First-principles data

r²SCAN+U shifted to the HSE06 gap predicts that NdTiO3 (space group Pnma) (remark: 4f levels left out) has a calculated absorption edge offset above E$_g$ of 0.38 eV, a direct absorption edge (α = 10 μm⁻¹) of 2.56 eV, a direct optical absorption coefficient α at λ = 589 nm of 0.033 per μm and an ideal solar conversion efficiency of a 0.5 micron thick PV cell without phonon-assisted absorption of 13.3 %.
r²SCAN shifted to the HSE06 gap gives VSc$_2$Tl$_3$S$_6$ (space group C2/m, no. 12) a calculated absorption edge offset above E$_g$ of 0.26 eV, a direct absorption edge (α = 10 μm⁻¹) of 3.19 eV, a direct optical absorption coefficient α at λ = 589 nm of 1.4 per μm and an ideal solar conversion efficiency of a 0.5 micron thick PV cell without phonon-assisted absorption of 23.0 %.
r²SCAN+rVV10 shifted to the HSE06 gap predicts that BaRbAs (space group Pnma, no. 62) has a calculated absorption edge offset above E$_g$ of 0.46 eV, a direct absorption edge (α = 10 μm⁻¹) of 2.54 eV, a direct optical absorption coefficient α at λ = 589 nm of 0.85 per μm and an ideal solar conversion efficiency of a 0.5 micron thick PV cell without phonon-assisted absorption of 15.0 %.
r²SCAN shifted to the HSE06 gap gives PaYN$_2$Se (space group I4mm, no. 107) a calculated absorption edge offset above E$_g$ of 0.08 eV, a direct absorption edge (α = 10 μm⁻¹) of 3.01 eV, a direct optical absorption coefficient α at λ = 589 nm of 0.00 per μm and an ideal solar conversion efficiency of a 0.5 micron thick PV cell without phonon-assisted absorption of 8.9 %.
r²SCAN shifted to the HSE06 gap gives chalcopyrite GaAgS$_2$ a calculated absorption edge offset above E$_g$ of 0.14 eV, a direct absorption edge (α = 10 μm⁻¹) of 3.53 eV, a direct optical absorption coefficient α at λ = 589 nm of 0.00 per μm and an ideal solar conversion efficiency of a 0.5 micron thick PV cell without phonon-assisted absorption of 14.2 %.
r²SCAN+rVV10 shifted to the HSE06 gap predicts that Rb$_8$As$_2$Se (space group Immm, no. 71) has a calculated absorption edge offset above E$_g$ of 0.31 eV, a direct absorption edge (α = 10 μm⁻¹) of 2.14 eV, a direct optical absorption coefficient α at λ = 589 nm of 8.9 per μm and an ideal solar conversion efficiency of a 0.5 micron thick PV cell without phonon-assisted absorption of 21.5 %.
r²SCAN+U+rVV10 shifted to the HSE06 gap predicts that RbKFe2I8 (space group C2/m) has a calculated absorption edge offset above E$_g$ of 0.10 eV, a direct absorption edge (α = 10 μm⁻¹) of 2.43 eV, a direct optical absorption coefficient α at λ = 589 nm of 0.00 per μm and an ideal solar conversion efficiency of a 0.5 micron thick PV cell without phonon-assisted absorption of 15.5 %.
r²SCAN+rVV10 shifted to the HSE06 gap predicts that In$_2$SiTe$_6$ (space group C2/c, no. 15) has a calculated absorption edge offset above E$_g$ of 0.18 eV, a direct absorption edge (α = 10 μm⁻¹) of 1.68 eV, a direct optical absorption coefficient α at λ = 589 nm of 26 per μm and an ideal solar conversion efficiency of a 0.5 micron thick PV cell without phonon-assisted absorption of 27.5 %.
r²SCAN shifted to the HSE06 gap gives TiCu$_2$BaS$_4$ (space group I222, no. 23) a calculated absorption edge offset above E$_g$ of 0.02 eV, a direct absorption edge (α = 10 μm⁻¹) of 2.49 eV, a direct optical absorption coefficient α at λ = 589 nm of 4.4 per μm and an ideal solar conversion efficiency of a 0.5 micron thick PV cell without phonon-assisted absorption of 27.3 %.
r²SCAN shifted to the HSE06 gap+SOC gives Li6Po2Se (space group I4/mmm) a calculated absorption edge offset above E$_g$ of 0.23 eV, a direct absorption edge (α = 10 μm⁻¹) of 3.53 eV, a direct optical absorption coefficient α at λ = 589 nm of 0.00 per μm and an ideal solar conversion efficiency of a 0.5 micron thick PV cell without phonon-assisted absorption of 14.2 %.
r²SCAN+rVV10 shifted to the HSE06 gap predicts that ULa$_2$Rb$_2$S$_6$ (space group C2/m, no. 12) has a calculated absorption edge offset above E$_g$ of 0.74 eV, a direct absorption edge (α = 10 μm⁻¹) of 4.49 eV, a direct optical absorption coefficient α at λ = 589 nm of 0.00 per μm and an ideal solar conversion efficiency of a 0.5 micron thick PV cell without phonon-assisted absorption of 2.8 %.
r²SCAN+rVV10 shifted to the HSE06 gap gives SnAuCsSe$_3$ (space group C2/m, no. 12) a calculated absorption edge offset above E$_g$ of 0.05 eV, a direct absorption edge (α = 10 μm⁻¹) of 2.70 eV, a direct optical absorption coefficient α at λ = 589 nm of 2.4 per μm and an ideal solar conversion efficiency of a 0.5 micron thick PV cell without phonon-assisted absorption of 22.5 %.